Calculated properties

Task: estimate the r2SCAN result for Pt3In2As (Cmcm).
Answer: interband ε2 (3 eV) 10 and interband ε2 (5 eV) 7.6

Q: What does r2SCAN+U give for Nb$_{2}$NiTe$_{2}$O$_{10}$ (P-1)?
A: The Neel temperature is 12 K, the mean field temperature is 18 K, the Curie Weiss temperature is -14 K, the magnon bandwidth is 5.0 meV, the fastest magnon speed is 3.2 km/s and the slowest magnon speed is 1.2 km/s.

Q: What does r2SCAN give for In$_{2}$Pt$_{4}$Pd$_{2}$B (I4/mmm)?
A: The absorption of a small sphere in water (400 to 700 nm) is 17 μm²/μm³ and the absorption of a small sphere in water (700 to 1350 nm) is 3.4 μm²/μm³.

Q: What does r2SCAN give for Cd$_{2}$Rb$_{3}$SbO$_{6}$ (C2/m)?
A: The energy above hull is 6 meV/atom, the cohesive energy is 3.54 eV/atom, the density is 6.15 g/cm³ and the formation energy with spin-orbit coupling is -1.539 eV/atom.